{"compound": "monoclinic HfTi4Te8", "space_group": "C2", "method": "r2SCAN+rVV10", "net spin moment (with spin-orbit coupling) [μB per formula unit]": 3.57}
{"compound": "tetragonal NiPd4Al5", "space_group": "P4/mmm", "method": "DFT (r2SCAN)", "mean Bader basin volume (Ni) [Å³]": 18.0, "mean Bader basin volume (Pd) [Å³]": 21.6, "mean Bader basin volume (Al) [Å³]": 6.6}
{"compound": "CsPu2O8", "space_group": "P1", "method": "r2SCAN shifted to the HSE06 gap", "refractive index at long wavelengths": 2.00, "electronic permittivity": 4.01, "refractive index at 589 nm": 2.20, "birefringence at long wavelengths": 0.604, "birefringence at 589 nm": 0.826, "onset of direct absorption at 1 per μm [eV]": 2.35}
{"compound": "tetragonal YCrO4 (yttrium chromate(V))", "space_group": "I4122", "method": "r2SCAN+U shifted to the HSE06 gap", "refractive index at 589 nm (across c)": 2.48, "refractive index at 589 nm (along c)": 2.59}
{"compound": "orthorhombic LuFe5P3", "space_group": "Pnma", "method": "DFT (r2SCAN)", "mean Bader basin volume (Lu) [Å³]": 13.1, "mean Bader basin volume (Fe) [Å³]": 10.8, "mean Bader basin volume (P) [Å³]": 16.5}
{"compound": "tetragonal Ti2NbRh3", "space_group": "P4/mmm", "method": "DFT (r2SCAN)", "elastic constant (C11) [GPa]": 299, "elastic constant (C12) [GPa]": 137, "elastic constant (C13) [GPa]": 199, "elastic constant (C33) [GPa]": 275, "elastic constant (C44) [GPa]": 75.6, "elastic constant (C66) [GPa]": 49.0}
{"compound": "rhombohedral AsP3", "space_group": "R3m", "method": "r2SCAN+rVV10", "distance to the next valence band [eV]": 0.90}
{"compound": "tetragonal Co14NiIr", "space_group": "P4/mmm", "method": "DFT (r2SCAN)", "plasma frequency [eV]": 5.56, "rms Fermi velocity [×10⁵ m/s]": 4.19, "resistivity times mean free path [×10⁻¹⁶ Ω m²]": 9.00, "spin polarisation of current [%]": 55}
{"compound": "monoclinic Sc3Ti2NbN6", "space_group": "C2/m", "method": "DFT (r2SCAN)", "elastic constant (C11) [GPa]": 499, "elastic constant (C12) [GPa]": 133, "elastic constant (C13) [GPa]": 142, "elastic constant (C22) [GPa]": 500, "elastic constant (C23) [GPa]": 144, "elastic constant (C33) [GPa]": 495}
{"compound": "orthorhombic Sn2SeS", "space_group": "Pmc21", "method": "hybrid DFT (HSE06)", "calculated band gap [eV]": 0.89}
{"compound": "triclinic C20H28CoN4O12", "space_group": "P-1", "method": "r2SCAN+rVV10 shifted to the HSE06 gap", "onset of direct absorption at 1 per μm [eV]": 3.96, "calculated onset above band gap [eV]": 0.20, "onset of direct absorption at 10 per μm [eV]": 4.02, "direct absorption at 589 nm [per μm]": 0.00, "efficiency of an ideal solar cell 0.5 μm thick by direct absorption [%]": 0.1}
{"compound": "tetragonal VCoRh2", "space_group": "P4/mmm", "method": "DFT (r2SCAN)", "plasma frequency [eV]": 4.96, "rms Fermi velocity [×10⁵ m/s]": 4.50, "resistivity times mean free path [×10⁻¹⁶ Ω m²]": 10.1, "lowest plasma frequency [eV]": 4.45, "highest plasma frequency [eV]": 5.20, "resistivity times mean free path along best axis [×10⁻¹⁶ Ω m²]": 9.20}